| crystal | space group | functional | remark | result |
|---|---|---|---|---|
| Sc2InC | P63/mmc | r²SCAN, from the Fermi surface | - | mean plasma frequency 4.03 eV |
| tetragonal spinel copper chromite | - | Boltzmann equation in r²SCAN+U | without scattering by spins | ratio of the best direction's lattice thermal conductivity to the worst's at 300 K by the Boltzmann equation in r2SCAN+U 1.13; lattice thermal conductivity in its worst direction at 300 K by the Boltzmann equation in r2SCAN+U 6.04 W/(m K); mean lattice thermal conductivity in r2SCAN+U at 300 K 6.60 W/(m K) |